Simulation summary

| compound | functional | shortest interatomic distance across the interface [Å] | interface dipole potential step ΔV [eV] |
|---|---|---|---|
| rhombohedral Bi (0001) deposited on cubic ThO2 (111) | r2SCAN+rVV10 | 3.16 | 0.23 |